DFT results

Formula	Symmetry	Theory	Cohesive energy by the RPA [eV per atom]
Y₃ZrP₄	No. 166	the RPA on formation and cohesion (on r2SCAN's orbitals)	5.77
CoCuGa₃	No. 156	the RPA on formation and cohesion (on r2SCAN's orbitals)	3.36